compound; symmetry; case; theory; remark; result
formation of neutral Br and a weakly bound [BBr2(thf)]⁻ fragment cluster by DEA to BBr3(thf) in the gas phase; -; thf: tetrahydrofuran; r2SCAN-D4//ωB97X-D3(BJ); not checked against measurements; thermochemical threshold energy at 0 K 3.18 eV
InGaZnO4 in the amorphous phase; -; "O atom (neighbours Zn at 1.87 Å (which has 4 O), Zn at 1.90 Å (3 O), In at 2.04 Å (6 O); 3.32 Å from the defect) at an O vacancy (charge +1; the missing O was bonded to 2 In and 2 Zn; nearest metals Zn at 1.9 Å, In at 2.1 Å, In at 2.4 Å, Ga at 3.0 Å and Zn at 3.4 Å)"; r2SCAN; "not checked against measurements; a learned potential made the glass; it may ionize in a larger cell; this form is never the stable one in HSE06"; "isotropic ¹⁷O hyperfine coupling -51.4 MHz; principal ¹⁷O hyperfine value (smallest in size) -43.5 MHz; principal ¹⁷O hyperfine value (middle in size) -43.7 MHz; principal ¹⁷O hyperfine value (largest in size) -67.0 MHz"
gaseous CHClBr; -; name: bromochloromethyl radical; ωB97M-V//ωB97X-D3(BJ); -; "C 2p share of the orbital emptied by vertical ionization 57 %; Br 4p share of the orbital emptied by vertical ionization 20 %; Cl 3p share of the orbital emptied by vertical ionization 18 %; share of the orbital emptied by vertical ionization that lies outside the free atoms' occupied shells 4 %; root-mean-square radius of the orbital emptied by vertical ionization 1.6 Å"
one layer of pseudomorphic Rh on Ir(111); -; -; r2SCAN+rVV10; the added element's arrangement is assumed; work function 5.22 eV
Rh adatom on the mixed Al/Rh-terminated RhAl(211) surface (CsCl structure); -; ideal cut; r2SCAN; "this method missed its lab check on pure metals' adatoms; uses lower magnetic states in which it wasn't relaxed; this ideal face wouldn't be stable in equilibrium"; "migration barrier (along [01-1]) 2.14 eV; activation energy of diffusion, formation plus migration (along [01-1], stoichiometric crystal at 300 °C) 3.29 eV"
surface reaction Al(CH3)3Cl(ads) + MoO2Cl(ads) → Al(CH3)2Cl(ads) + MoO2(CH3)Cl(ads) on Mo(110); -; -; optB88-vdW//rev-vdW-DF2; "this method puts whole depositions too far uphill; a pose with a barely broken bond is lower"; reaction energy (each species adsorbed separately) -0.71 eV
zinc-blende boron nitride; -; Cl_N center, with the pure elements as reservoirs; HSE06; not checked against measurements; formation energy with Fermi level at valence band top (charge -2) 24.09 eV
Si vacancy close to the SiO2/strained Si0.75Ge0.25(001) interface (in-plane lattice constant of Si); -; 0.6 Å into the Si0.75Ge0.25 from interface 2, at a site bonded to 2 O + 2 Si; HSE06; "one site in one model; one charge is only metastable; includes a wider rearrangement of the stack; not converged with the cell's size; this method missed its lab check"; "vertical level above valence band of Si0.75Ge0.25 (charge +1 to 0) 0.24 eV; relaxation energy after the vertical transition (charge +1 to 0) 0.30 eV; mass-weighted displacement ΔQ between the charge states (+1/0) 2.6 amu^½ Å"
AuInLi2; No. 216; -; r2SCAN; not checked against measurements; squared Drude plasma energy 57.4 eV²
TiO2 in the rutile structure with Hf occupying 3 of the Ti sites in 8 formula units; -; one quasi-random cell, stress-free, space group Imm2, the ideal rutile cell's axes a ≤ b, single domain at 0 K and fixed strain; LDA; "the same calculation in r2SCAN+rVV10 missed its lab check; the cell is polar, so this may be a frozen ferroelectric's response; undoped rutile TiO2 comes out much too soft"; "mean static permittivity 64.7; static permittivity along a 58.6; static permittivity along b 58.6; static permittivity along c 77.0"
amorphous Si3N4 with surface densities of 4.3 NH2 and 4.3 NH per nm²; -; "reaction [C5H9O2]* + Hf(NMe2)4 → NMe2* + [C5H9O2]Hf(NMe2)3 (Hf(NMe2)4 = tetrakis(dimethylamido)hafnium) at a full inhibitor layer of pivalic acid (bound by tBuCOOH + NH2* → C5H9O2* + NH3; 3.4 per nm²), less one molecule per cell,, 1.16 nm² cell"; ωB97M-V//r2SCAN+rVV10; "not checked against measurements; from a constrained structure, not a true saddle; its edge-sharing tetrahedra may be unusually reactive; one patch of a glass that a learned potential made; the slab has a lower form"; "transition-state energy (relative to the separated reactants) 2.69 eV; activation barrier (from the adsorbed state) 3.53 eV"
unsupported (001) nanosheet comprising 6 cationic layers of orthorhombic Pca21-Hf0.5Zr0.5O2; -; polar axis c, Hf and Zr in alternate planes, 1×2 cell, with 2 × (OH⁻ added on the positive face and H⁺ added on the negative face), doped with 1 Ge for Hf per 53 Å² cell, dopants in the outermost cation layer at the polarization's positive face; PBEsol on r2SCAN+rVV10 geometries; not checked against measurements; solution energy (taking up rutile GeO2 and giving off monoclinic HfO2) -0.416 eV per Ge
gas-phase ion-pair formation e⁻ + ScCl2(NEtMe) → ScCl2⁻ + NEtMe⁺ (rearranged) + e⁻; -; -; B2GP-PLYP-D3(BJ)//ωB97X-D3(BJ); not checked against measurements; thermochemical threshold energy at 0 K 7.63 eV
reaction Al(CH3CH(CH2)CH3)3Cl* + TiCpCl2* → Al(CH3CH(CH2)CH3)2Cl* + Ti(CH3CH(CH2)CH3)CpCl2* on Al-terminated Al3Ti(110); -; -; harmonic transition-state theory on r2SCAN+rVV10//rev-vdW-DF2; "the same calculation in rev-vdW-DF2 missed its lab check on barriers; may include the slab's own magnetism; further bonds break past the saddle"; "log10 of the forward rate constant in s⁻¹ (200 °C, per site at unit coverages) -8.9; log10 of the forward rate constant in s⁻¹ (300 °C, per site at unit coverages) -5.3; log10 of the forward rate constant in s⁻¹ (400 °C, per site at unit coverages) -2.8; log10 of the backward rate constant in s⁻¹ (300 °C, per site at unit coverages) -0.3"
monoclinic hafnium oxide; No. 14; C_i center, charge -1, spin 1/2, about C1 symmetry, nucleus: C with 1 O at 1.43 Å and 3 Hf at 2.17 to 2.51 Å, part of the defect and with the most spin; HSE06; this charge is never the stable one; "isotropic ¹³C hyperfine coupling a 42.1 MHz; axial ¹³C hyperfine coupling b (A∥ = a + 2b) 56.4 MHz; net spin on the atom (in its Voronoi cell) 0.596 electrons; net s spin on the atom (in its PAW sphere) 0.016 electrons; net p spin on the atom (in its PAW sphere) 0.300 electrons"
organosilicate glass (SiCOH) with one methyl group to each Si (modelled as Si22C22O33H66); -; reaction Si-O + NH3 → Si-NH2 + H-O of one molecule with one Si-O bond, at one 1.63 Å bond picked as typical, with the attacked Si bonded to 3 O and 1 C, and the leaving O to 2 Si at an angle of 133° to the bond; rev-vdW-DF2 on r2SCAN+rVV10 geometries; "the same calculation in r2SCAN+rVV10 missed its lab check on reaction energies; the glass is a bond-switching model"; reaction energy (from the free gas and the empty glass, negative if favourable) 0.60 eV
tetragonal P42/nmc ZrO2 with Ga substituting 6.25% of the cation sites and charge-compensating vacancies on 1.56% of the O sites; -; clamped to the polar phase's (111) plane at +1% biaxial strain, in its own lowest orientation, one quasi-random Zr30Ga2O63 cell; r2SCAN+rVV10; -; "mean Bader charge of Ga 1.98 e; mean Bader charge of Zr 2.69 e; mean Bader charge of O -1.34 e"
isolated Au adatom on the bare TiN(100) surface; -; -; r2SCAN+rVV10; the program warned about an electronic state; "distance to the nearest Ti atom (at its lowest site) 2.51 Å; height above the clean surface's outermost atom (at its lowest site) 2.54 Å; Bader charge (at its lowest site) -0.60 e; magnitude of its Hirshfeld spin moment (at its lowest site) 0.00 μB"
Ta(HF)NF2 adsorbed on N-terminated ε-TaN(10-11); -; -; r2SCAN+rVV10//rev-vdW-DF2; "the same calculation in rev-vdW-DF2 missed its lab check; some starts fell apart, so it may be short-lived"; formation energy (against Ta(s), HF(g), NH3(g) and H2(g)) -6.16 eV
[Fe(NH2OH)(OH)(H2O)4]+ (solvent: water); -; "octahedral, quintet, ligand bound by 1 amine N, protonated at O on N; ligand, in any protonation state: hydroxylamine"; B3LYP-D4/C-PCM with 12 explicit outer waters; -; "mean bond length from Fe to the ligand's amine N 2.258 Å; mean bond length from Fe to hydroxide 2.024 Å; mean bond length from Fe to water 2.217 Å; number of hydrogen bonds donated to the outer waters 9; number of hydrogen bonds accepted from the outer waters 7"
zinc-blende GeSi; -; Cr_Ge center, ordered model, neutral, 2 unpaired electrons, 1e20 defects/cm³; PBEsol (partly with r2SCAN force constants) + T-matrix and Boltzmann transport; "the same calculation in r2SCAN missed its lab check; leaves out scattering by the defect's spin or reorientation; from a small supercell, whose images affect the defect strongly; the real, disordered material conducts heat much less well"; "mean phonon-defect scattering rate from the force-constant change alone (0.5 THz) 0.046 ns⁻¹; mean phonon-defect scattering rate from the force-constant change alone (1 THz) 0.82 ns⁻¹; mean phonon-defect scattering rate from the force-constant change alone (1.5 THz) 5.5 ns⁻¹; mean phonon-defect scattering rate from the force-constant change alone (2 THz) 48 ns⁻¹; mean phonon-defect scattering rate from the force-constant change alone (3 THz) 71 ns⁻¹; mean phonon-defect scattering rate from the force-constant change alone (4 THz) 63 ns⁻¹"
the gas-phase dissociation AlF3(C2H4) → AlF2(C2H4) + F; -; -; B2GP-PLYP-D3(BJ)//ωB97X-D3(BJ); not checked against measurements; bond dissociation energy at 0 K 6.24 eV
Nb (niobium); No. 229; free-standing 1.06 nm diameter [100] nanowire, 16 atoms per repeat, 300 K, current along the wire; r2SCAN; "not checked against measurements; magnetic here, unlike the bulk, perhaps spuriously; another spin state competes; the k-mesh may miscount a channel"; "ballistic conductance 9.33 G₀; ballistic conductance per cross-sectional area 0.820 ×10¹⁵ S/m²; ratio to the bulk's ballistic conductance per area 0.430; ratio to the bulk's conductivity (at the same constant relaxation time) 0.366; share of the ballistic conductance in the majority spin channel 58 %"
aqueous conversion of [TaO(OH)4(H2O)]⁻ (distorted octahedral, singlet) to [TaO(OH)4]⁻ (trigonal bipyramidal, singlet); -; balanced by liquid water; LC-ωPBE-D3(BJ)/SMD//B3LYP-D4 with no outer waters; not checked against measurements; standard Gibbs energy change at 25 °C -3.8 kJ/mol
zinc-blende InSb; F-43m; interstitial Cr, with the pure elements as reservoirs; rev-vdW-DF2 with HSE06 band edges; "an unsure finite-size correction; a lower state may be missing; not checked against measurements"; "formation energy with Fermi level in mid gap 1.68 eV; most stable charge with Fermi level in mid gap 1 e"
P42/nmc Hf0.5Zr0.5O2 containing 6.25 cation% La, 6.25 cation% Ga and compensating vacancies on 3.12% of O sites; -; stress-free, one quasi-random Hf14Zr14La2Ga2O62 cell; r2SCAN+rVV10; this method missed its lab check; energy relative to the polar Pca21 phase -22.7 meV per formula unit
gas-phase dissociation borazine → H5B3N3 (SMILES [B]1NBNBN1) + H; -; -; B2GP-PLYP-D3(BJ)//ωB97X-D3(BJ); not checked against measurements; bond dissociation energy at 0 K 4.53 eV
CH3CH2CH2C adsorbed on Si/Ti-terminated C54-TiSi2(131) (axes a < b < c); -; -; r2SCAN+rVV10//rev-vdW-DF2; the same calculation in rev-vdW-DF2 missed its lab check; formation energy (against CH4(g) and H2(g)) 2.51 eV
argutite (germanium dioxide); -; (F_O–N_O) defect complex, in its lowest form at each charge; DD-r2SCAN; not checked against measurements; "lowest principal value of the elastic dipole (positive if it expands the crystal) (charge 0) 1.5 eV; middle principal value of the elastic dipole (positive if it expands the crystal) (charge 0) 6.5 eV; highest principal value of the elastic dipole (positive if it expands the crystal) (charge 0) 9.9 eV"
MeSH adsorbed on dried amorphous SiO2, with strained, exposed Si and 1.4 free OH per nm²; -; coverage 0.69 per nm², intact; ωB97M-V//r2SCAN+rVV10; "the same calculation in r2SCAN+rVV10 missed its lab check; one small patch, and a learned potential made the glass; the surface is metastable, as it has a lower form"; adsorption energy (negative if bound) -0.91 eV
bare tungsten(110); -; "reaction Hf(NMe2)4 → C8H23HfN4* + H* (by C-H scission; Hf(NMe2)4 = tetrakis(dimethylamido)hafnium) at a full inhibitor layer of butanoic acid (bound by nPrCOOH → C4H7O* + O* + ½ H2; 4.0 per nm²), 1.48 nm² cell, gas at 10 Pa"; transition-state theory on optB88-vdW//r2SCAN+rVV10; "not checked against measurements; an unconfirmed saddle; with estimated vibrations"; "Arrhenius activation energy of the reaction from the adsorbed state (250 °C) 0.67 eV; log10 of the rate constant of the reaction from the adsorbed state in s⁻¹ (250 °C) 2.0; log10 of the reaction probability per collision (250 °C) -6.6"
P21/c ZrO2 co-doped with 3.12% Y and 3.12% Sc on the cation sublattice, charge-compensated by vacancies on 1.56% of O sites; -; stress-free, one quasi-random Zr30YScO63 cell; r2SCAN+rVV10; -; "effective coordination number of Y 6.7; mean bond length of Y 2.255 Å; effective coordination number of Zr 6.7; mean bond length of Zr 2.140 Å; effective coordination number of Sc 5.9; mean bond length of Sc 2.113 Å"